First-principles data

When HfSb2 (P4/nmm) is calculated with HSE06 hybrid DFT, the calculated band gap is 0.0 eV.
We ran r2SCAN meta-GGA on orthorhombic Mg1 Se4 Ta2 (Pnnm) and found that its volume is 20 Å³/atom.
We ran HSE06 hybrid DFT on hexagonal Cu1 Ga1 N2 Ti4 (P-6m2) and found that its density of states within about 0.4 eV of the Fermi level is 0.356 states/eV per atom.
When a (001) slab of monoclinic Ir2 Lu5 (C2/c) (10.4 Å thick) is calculated with r2SCAN+SOC, the calculated band gap is 0.0 eV.
When a 2D sheet of orthorhombic scandium oxychloride (Pmmn) (thickness 1 layer) is calculated with SG4, the calculated band gap is 4.3 eV.
When a Ru atom occupying a Si lattice site in chalcopyrite zinc silicon phosphide (I-42d) (with 10% ruthenium) is calculated with r2SCAN meta-GGA, the calculated widest gap near the Fermi level is 0.869 eV and the calculated gap between filled and empty levels is 0.869 eV. Experiment gives undoped ZnSiP2 (I-42d) a band gap of 2.13 eV (77 K, pseudodirect or indirect, weak, E perpendicular to c, possibly defect-related, absorption).
When a Cd atom occupying an Al lattice site (next to 6 Al, 2 Mo, 2 Rh and 2 W) in tetragonal Al5 Mo1 Rh1 W1 (P4/mmm) (site fraction 1/20) is calculated with HSE06 hybrid DFT, the substitution energy is 1.7 eV.
When a (111) slab of cubic N1 Ni6 Zn2 (Fm-3m) (16.6 Å thick) is calculated with HSE06 hybrid DFT, the work function is 5.2 eV.